First-principles data

compound  symmetry  case  theory  remark  theoretical band gap [eV]  experiment
C4H7BrINS2  Cc  -1.5% uniaxial strain along [100]  HSE06+D3  -  3.66  -
Zr₂CoNi  #38  -  GGA-PBEsol  -  0.00  -
BeSnSi₂As₄  #82  -  mTASK  -  0.00  -
PbSnTe2  P-1  P-1 order  HSE  -  0.52  -
Mg₂TlSbN₄  #31  -  GW (G₀W₀@PBEsol)  -  1.39  -
Mg₂Cd₄Se₂S₃Te  #8  -  GLLB-SC  -  1.93  -
Ti₅WV₄  #123  at 4 GPa  GGA-PBEsol  -  0.00  -
C₆H₁₃ClN₂  #36  at 3 GPa  DFT-LDA  -  4.47  -
PtTiGeSi  #99  -  HSE  -  0.00  -
LaVNO  #123  -  TPSS  doubtful: the gap is so narrow that the bands may be crossed or inverted  0.06  -
In₂GaSe₂S  #156  +3.6% shear deformation between [1-100] and [0001]  r2SCAN0  -  2.17  -
SiMnSe₄  #12  -0.5% equibiaxial strain in (100)  HSE12s  -  0.00  -
MoCoPt2  Pmm2  spins up-up-down-down  HISS  -  0.00  -
21R-SiC  -  +4.5% shear deformation between [1-100] and [11-20]  GFN1-xTB (tight binding)  -  1.95  unstrained SiC (21R, R3m): band gap 2.86 eV (4.2 K, indirect, exciton gap (exciton binding energy not added))
MoGeO4  Pmmm  -  HSE  -  0.00  -
Nb₅WMn₄  #123  -  MS0  -  0.00  -